Computed values

The hydrogen–boron complex (Hᵢ–B(In)) in cubic InP (space group F4̄3m, no. 216) (charge 0, spin 1/2, about C3v symmetry) was studied in PBEsol on HSE06 geometries (remark: this charge is never the stable one), where its net spin on all the B atoms equals 0.12 electrons, its net spin on all the H atoms equals 0.12 electrons, its net spin on all the In atoms equals 0.11 electrons and its net spin on all the P atoms equals 0.64 electrons.
Within PBEsol on HSE06 geometries, the silicon–carbon complex (Si(B)–C(N)) in c-BN (charge +1, spin 1/2, about C3v symmetry) (remark: probably depends on the cell's size) is found to have a net spin on all the B atoms of 0.07 electrons, a net spin on all the C atoms of 0.15 electrons, a net spin on all the N atoms of 0.74 electrons and a net spin on all the Si atoms of 0.04 electrons.